Calculated properties

diamond cubic Si (No. 227), Zn substitutional | DD-RSH-CAM (remark: may be too deep; a charge may not be stable) | (−1/−2) charge transition level above the VBM 0.85 eV | (−1/−2) charge transition level below the CBM 0.24 eV; vs experimental value: Si (Fd-3m): defect level above the valence band = 0.55 eV (for Zn, double acceptor, second level), defect level below the conduction band = 0.55 eV (for Zn, double acceptor)
wurtzite AlN, B–Sc complex (B_Al–Sc_Al), charge +1, spin 1/2, about Cs symmetry, nucleus: Al with 4 N at 1.86 to 1.89 Å, 1.89 Å from the atom with the most spin, mean of 2 alike | PBEsol on HSE06 geometries | quadrupole coupling constant C_Q(²⁷Al) -4.03 MHz | Voronoi atomic spin population ρ 0.002 electrons
gaseous Fe(CO)3(PH3), name: tricarbonyl(phosphine)iron | CCSD(T)//ωB97X-D3(BJ) (remark: not checked against measurements; spin-contaminated) | vertical photodetachment energy of the anion 2.34 eV
rearranged form of amorphous Al2O3 with F, after adsorbing 7.2 HF per nm², removal of one surface atom as H2O(g), 1.11 nm² cell | r2SCAN+rVV10 (remark: not checked against measurements; a rebuilt layer, which a real surface needn't reach; an upper bound; one patch of a glass that a learned potential made) | energy cost of removal at the easiest site found, with any ligands abstracted from the surface 1.47 eV
otherwise H-covered diamond(110), reaction BH2* → BH* + H* (decomposition of an adsorbed fragment; the group's H moves to a surface C atom that is bonded to its site) at two bonded surface atoms (C-BH2 and bare C), 1.07 nm² cell | HSE06-D3(BJ)//r2SCAN+rVV10 with a CCSD(T) cluster correction (remark: not checked against measurements; other bonds change too; the surface rearranged as it relaxed) | reaction energy ΔE 0.12 eV
the gas-phase protolysis TiHI3 + H2 → TiH2I2 + HI | collision-limit rate theory on CCSD(T)//ωB97X-D3(BJ) (remark: the same calculation in ωB97M-V missed its lab check on rates; no saddle was found, and the real rate may be far lower; the pair may lose H2 instead) | log10 of an upper bound on the high-pressure-limit rate coefficient in cm³ molecule⁻¹ s⁻¹ at 100 °C -34.4 | log10 of an upper bound on the high-pressure-limit rate coefficient in cm³ molecule⁻¹ s⁻¹ at 200 °C -28.6 | log10 of an upper bound on the high-pressure-limit rate coefficient in cm³ molecule⁻¹ s⁻¹ at 300 °C -24.8 | log10 of an upper bound on the high-pressure-limit rate coefficient in cm³ molecule⁻¹ s⁻¹ at 400 °C -22.2
zinc-blende InP (No. 216), Pt incorporated on the In sublattice, charge +1, spin 1, about Cs symmetry, nucleus: Pt with 4 P at 2.32 to 2.36 Å, part of the defect and with the most spin | PBEsol on HSE06 geometries (remark: transition-metal guests' couplings missed their lab check; the ground state is unsure; much of the isotropic part may be the PAW potential's error; the orbital term is left out, and may be large) | A_iso(¹⁹⁵Pt) -257 MHz
B2H6 adsorbed on hydroxylated bixbyite In2O3(111), with 3.4 bridging OH per nm², coverage 0.56 per nm², reacted: split into 2 × BH2 (on O) and H2 (unbound), 4 B-H bonds opened and 1 H-H bond formed | rev-vdW-DF2//r2SCAN+rVV10 (remark: not checked against measurements; electrons probably enter the slab's conduction band, so it's sensitive to the cell and method; other products may be lower) | energy of reactive adsorption from the gas phase, negative for exothermic adsorption -1.53 eV
cubic Y2O3, Si–Zr complex (Si_Y–Zr_Y), charge +1, spin 1/2, on the Y site with 6 O at a mean 2.28 Å and the Y site with 6 O at a mean 2.28 Å, about C1 symmetry, nucleus: Zr with 6 O at 2.05 to 2.76 Å, part of the defect and with the most spin | DD-PBE0 on HSE06 geometries (remark: this charge is never the stable one) | Voronoi atomic spin population ρ 0.454 electrons
AlMo3 (No. 223), freestanding 0.44-nm-diameter nanowire oriented along the [110] direction, 7 atoms per unit cell, composition Al2Mo5, T = 300 K, transport along the wire axis | RPBE on rescaled r2SCAN geometries (remark: not checked against measurements; functionals differ widely on its moments; gapped, so only thermal carriers conduct and the value is very unsure) | ballistic conductance 0.190 G₀ | ballistic conductance per unit cross-sectional area 0.0953 ×10¹⁵ S/m² | ratio of ballistic conductance per cross-sectional area to that of the bulk 0.195 | σ/σ_bulk (same constant τ) 0.0654 | fraction of the ballistic conductance carried by the more conductive spin channel 78 %
Ge substituting for Cu at the (112)[1-10] symmetric tilt grain boundary in θ-CuAl2, one solute atom per 0.83 nm² | RPBE (remark: not checked against measurements; a lower, rearranged form isn't counted; the fracture surfaces are metastable) | Rice-Wang change in work of separation per solute atom, solute at its most stable site on either fracture surface (negative if embrittling) -1.03 eV
zinc-blende GaP (F-43m), Si on Ga's site next to Si on Ga's site, charge 0, atom: Si with 3 P at 2.25 to 2.26 Å and 1 Si at 2.54 Å, part of the defect | DFT (r2SCAN) | Si Bader charge q (ground state) 1.30 e
Ge(100)-(2×1)-H phase with all dimers doubly occupied as H–Ge–Ge–H, band of the C-H stretch of CH2 bonded to C and N (the lower in wavenumber of 2 such; one mode per cell) at the reacting site after the step Ge-H* + Hf(NEtMe)4 → Ge-NEtMe* + HfH(NEtMe)3, cell area 1.3 nm² | DFT-PBEsol (remark: not checked against measurements; the product may have lower forms; rough, from few k-points) | IR band intensity per simulation cell (sum over both field directions parallel to the surface) 190 km/mol
Ga-Zn-O in the amorphous phase (Ga:Zn at. ratio 1:5), Zn atom (bonded to 3 O and 1 H; to 4 O without the defect; 1.85 Å from the defect) at an O vacancy holding one H (charge +1; as H on metal; the missing O was bonded to 4 Zn; nearest metals Zn at 1.6 Å, Zn at 2.0 Å, Zn at 2.1 Å, Zn at 2.9 Å and Zn at 3.5 Å) | DFT (r2SCAN) (remark: such values missed their lab check; a learned potential made the glass) | C_Q(⁶⁷Zn) 17.6 MHz | η (EFG) 0.53
a-InGaZnO (In:Ga:Zn = 2:1:3), O atom (neighbours Zn at 2.00 Å (which has 4 O), Zn at 2.02 Å (4 O), Zn at 2.07 Å (4 O), In at 2.12 Å (4 O); 2.32 Å from the defect) at an O vacancy (charge +2; the missing O was bonded to 2 In and 1 Zn; nearest metals Zn at 2.1 Å, In at 2.4 Å, In at 2.8 Å, Zn at 3.1 Å and Zn at 3.1 Å) | HSE06 ΔSCF on r2SCAN geometries (remark: not checked against measurements; a learned potential made the glass; includes a lasting rearrangement of the glass; without the cell's charged background, about 0.2 eV higher per unit of positive charge) | ΔE_B(O 1s) with respect to the pristine-film O average 0.57 eV
HfN (No. 225), pure shear stress on the (110) plane in the [1-10] direction | DFT (r2SCAN) (remark: past the first instability in r2SCAN) | interatomic distance of the most elongated Hf-N neighbor pair at 10.5% applied shear strain 2.405 Å | interatomic distance of the most elongated Hf-N neighbor pair at 14% applied shear strain 2.465 Å | interatomic distance of the most elongated Hf-N neighbor pair at 16.2% applied shear strain 2.506 Å | interatomic distance of the most elongated Hf-N neighbor pair at 17.5% applied shear strain 2.530 Å | interatomic distance of the most elongated Hf-N neighbor pair at 19.2% applied shear strain 2.564 Å | interatomic distance of the most elongated Hf-N neighbor pair at 21% applied shear strain 2.597 Å
intermediate of the gas-phase ligand exchange Ni(CH2CHCH2)Cp + SiF4 → NiCpF + SiF3CH2CHCH2, singlet state, old and new bonds both present | PBE0-D3(BJ)//ωB97X-D3(BJ) (remark: not checked against measurements) | H(298 K) − ΣH(free reactants, 298 K) 59.5 kJ mol⁻¹
intermediate in the aqueous cleavage of the Si-N bond of Si(OH)3-N(SiH3)2 (a cluster model of silicon nitride) by water (helped by acetic acid), 3 further explicit waters, etchant at 1 mol/L, associative path; at this point: adduct | B3LYP-D4/C-PCM | Si–N distance to the leaving group 2.012 Å
Si2N2O, O knock-on, sinoite-type, a > b > c, coordinated by 2 Si, 200-atom cell, T = 0 K, initial velocity along [-0.15 1 0.99], 64° from a bond vector toward a neighbor, aimed to miss the O atom 3.3 Å ahead by 0.7 Å, one run at a recoil energy of 15.7 eV | DFT (r2SCAN) (remark: not checked against measurements) | stored defect energy after relaxation 8.48 eV
third transition state for Si–N bond cleavage by aqueous H3PO4 in the silicon nitride cluster model SiF3-NHSiH3, 1 further explicit water, etchant at 1 mol/L, associative path; at this point: Si-O forms | ωB97M-V/SMD//B3LYP-D4 | WBI of the Si–N bond to the leaving group 0.47 | net atomic charge of the silicon centre from intrinsic atomic orbitals 2.01 e | IAO atomic charge on the departing N atom -0.94 e | WBI of the forming Si–O bond 0.05
zinc-blende Ge0.5Si0.5, Sc incorporated on the Si sublattice | DFT (r2SCAN) (remark: this charge state isn't settled) | nearest-neighbour distance d_NN of Sc (neighbour: Ge), charge 0 2.57 Å | Sc off-site displacement, q = 0 0.59 Å | nearest-neighbour distance d_NN of Sc (neighbour: Ge), charge -1 2.54 Å | Sc off-site displacement, q = -1 0.26 Å
zinc-blende GaAs (F-43m), O on As's site next to Te on As's site, charge +1, spin 1/2, about C1 symmetry, nucleus: Ga with 4 As at 2.45 Å, 4.05 Å from the atom with the most spin, the higher in isotropic coupling's size of 2 such | DD-PBE0 on HSE06 geometries (remark: this charge is never the stable one; the isotropic part lacks core polarization) | ⁶⁹Ga isotropic hyperfine coupling 119 MHz | axial hyperfine coupling constant b of ⁶⁹Ga (with A∥ = a + 2b) 5.11 MHz
Co(CO)4* ⟶ Co(CO)3* + CO* on Co/Si-terminated CoSi(100) with a CH3 areal density of 5.1 per nm², surface cell area 1.17 nm² | r2SCAN+rVV10//rev-vdW-DF2 (remark: the same calculation in rev-vdW-DF2 missed its lab check on clean surfaces' barriers; the barrier may be too low, as DFT didn't follow the whole path; no saddle was found on the path; the slab's lower magnetic state isn't used; the clean surface's value is doubtful; the top lies below the separated reactants or products) | E_top − E_top(clean surface) for the proposed reaction path, both vs. gas phase 0.83 eV
Ru(0001) with a quarter monolayer of atomic oxygen adsorbed at hcp hollows in a (2×2) arrangement, Cl atom (in Cl4W; bonded to W, and to Ru of the surface) of reacted WCl6 (split into Cl4W (on O and Ru) and 2 × Cl (on Ru)), adsorbed at an areal density of 0.99/nm² | PBEsol ΔSCF on r2SCAN+rVV10 geometries (remark: its lab check passed, but had no case like this; other products may be lower) | Cl 2p3/2 BE (vs. E_F, one-point calibration to experiment) 199.17 eV